At the Meep, on r2SCAN+rVV10 level, CuPt-ordered In2SbAs (space group R3m) shows a wire-grid extinction ratio (ER) at λ = 193 nm of 11.8 dB and a WGP transmittance at 193 nm of 29 %.

At the Meep, on r2SCAN+rVV10 level, ZnSnBi2 (space group I-42d, tetragonal) shows a wire-grid extinction ratio (ER) at λ = 193 nm of 9.0 dB and a WGP transmittance at 193 nm of 26 %.

At the Meep, on r2SCAN with the gap of HSE06 level, thortveitite (Sc2Si2O7) shows a wire-grid extinction ratio (ER) at λ = 193 nm of 0.1 dB and a WGP transmittance at 193 nm of 95 %.

At the Meep, on r2SCAN+rVV10 level, Hg2In5Te2 (space group Cmce, orthorhombic) shows a wire-grid extinction ratio (ER) at λ = 193 nm of 3.8 dB and a WGP transmittance at 193 nm of 24 %.